Formula, Case, Functional, Remark, Result
Si–N scission of a water-solvated silicon nitride cluster (Si(NH2)3-NHSiH3) by HF in combination with the H3O⁺ cation, "3 further explicit waters, etchant at 1 mol/L, its parts already together, associative path", LC-ωPBE-D3(BJ)/SMD//B3LYP-D4, "this method missed its lab check; probably overstates the barrier, as another protonated group would leave first; another path, with a much lower barrier, may be taken instead; ωB97M-V's Si-N barriers are far below those from measured etch rates", Gibbs free energy barrier at 25 °C (largest rise from the reactants or any preceding minimum) 60.6 kJ mol⁻¹; lg(k/s⁻¹) per bond from Eyring theory at 25 °C and c(preassociated etchant) = 1 mol/L 2.2
"Zn-O bond-breaking step in the etching of In, Ga, Zn or Sn oxide (e.g. IGZO or ITO, modeled by the Zn(OH)(H2O)2-OIn(OH)2(H2O) cluster) by aqueous HF2⁻", "3 further explicit waters, etchant at 1 mol/L, an alternative to the lowest path found, a path on which the metal first binds the new group", r2SCAN-D4/SMD//B3LYP-D4, "this method missed its lab check; the metal has fewer neighbors than in many solids, so may react far more easily than its film; the metal may hold too few waters; ωB97M-V's barriers on metals are below measured ones; forms with a further bridge, which can be much lower, were left out", Gibbs free energy barrier at 25 °C (largest rise from the reactants or any preceding minimum) 47.3 kJ mol⁻¹